Within r²SCAN, YZnSn2 (space group P4/nmm) (remark: without LO-TO splitting) is found to have a highest phonon wavenumber at q = 0 (without LO–TO splitting) of 182 cm^-1.
FeGeMoO6 (space group P42nm) was studied in r2SCAN+U, where its average on-site harmonic force constant for iron equals 234 N/m, its average on-site harmonic force constant for germanium equals 367 N/m, its average on-site harmonic force constant for molybdenum equals 487 N/m and its average on-site harmonic force constant for oxygen equals 242 N/m.
Within r2SCAN+rVV10, Cu3TaTe3Se (space group R3m) (600 K) is found to have a third-order anharmonic force in classically sampled thermal configurations as a percent of the harmonic force of 26, a percentage contribution of four-phonon processes to the scattering of heat-carrying phonons of 13 and a percentage contribution of tunneling to thermal conductivity of 3.
K3AcBi2S6 (space group C2/m) was studied in r2SCAN+rVV10, where its c_V(298 K) equals 0.299 J g⁻¹ K⁻¹.
Within r2SCAN+rVV10, Sn2Se3S (space group Pm) (at 300 K) is found to have a third-order anharmonic force in classically sampled thermal configurations as a percent of the harmonic force of 16, a percentage contribution of four-phonon processes to the scattering of heat-carrying phonons of 4 and a percentage contribution of tunneling to thermal conductivity of 2.
Within r2SCAN+U, CoMnO3 (space group R-3) (300 K) is found to have a lattice contribution to the thermal conductivity parallel to a of 20 W/(m K), a phonon thermal conductivity along b of 20 W/(m K) and a lattice thermal conductivity along the c axis of 15 W/(m K).
Within r²SCAN, BCBF (space group Cm) is found to have a static relative permittivity of 13.
Within r2SCAN+rVV10, CsCl-type cesium iodide is found to have a F_vib(50 K) of 7 meV per atom, a F_vib(100 K) of -7 meV per atom, a F_vib(200 K) of -50 meV per atom, a F_vib(298 K) of -106 meV per atom, a F_vib(600 K) of -323 meV per atom and a F_vib(1000 K) of -670 meV per atom.
Within r²SCAN, YbZnIn (space group P63/mmc) is found to have an enthalpy of formation of -0.5 eV/atom.
BaAg2SnTeSe3 (space group P1) was studied in r2SCAN+rVV10 and r2SCAN, where its strongest IR peak position equals 234 cm^-1, its integrated IR intensity (strongest peak) equals 144 km/mol, its total integrated IR intensity equals 1035 km/mol and its highest longitudinal-optic (LO) polar mode frequency equals 245 cm^-1.
Within r2SCAN+U, Fe14O15 (space group P-1) (600 K) is found to have a frequency at 50% cumulative lattice thermal conductivity for 100 nm grains of 73 cm^-1 and a frequency at 90% cumulative lattice thermal conductivity for 100 nm grains of 200 cm^-1.
Within HSE06 + SOC, positive charge carriers (holes) in K2Mg(H2P2O7)2·2H2O (space group P-1) (remark: The holes are so heavy that they may hop rather than move in bands, which the calculation assumes) is found to have a thermopower at 300 K for a doping level of 1e+18 cm⁻³ of 774 μV K⁻¹, a thermopower at 300 K for a doping level of 1e+19 cm⁻³ of 576 μV K⁻¹, a thermopower at 300 K for a doping level of 1e+20 cm⁻³ of 377 μV K⁻¹ and a thermopower at 300 K for a doping level of 1e+21 cm⁻³ of 174 μV K⁻¹.
Within r²SCAN, ScZn2 (space group P63/mmc) is found to have an average on-site harmonic force constant for scandium of 78 N/m and an average on-site harmonic force constant for zinc of 87 N/m.
Within r2SCAN and r2SCAN+rVV10, MgGa2Te4 (space group I-42m) is found to have a static relative permittivity of 11.
Within r²SCAN, hexagonal praseodymium(III) oxide is found to have an effective longitudinal optical phonon frequency of 62 meV.
Within r²SCAN, CuInSnS4 thiospinel (space group Imma) (600 K) is found to have a lattice thermal conductivity of 1.9 W/(m K), a κ_lat without phonon-isotope scattering of 1.9 W/(m K), a phonon thermal conductivity κ_ph in grains of size 100 nm of 1.3 W/(m K), a lattice contribution to the thermal diffusivity of 0.96 mm²/s, a heat capacity at constant volume (C_v) of 1.95 MJ/(m³ K) and a heat-capacity-weighted mean anharmonic linewidth relative to frequency (%) of 6.4.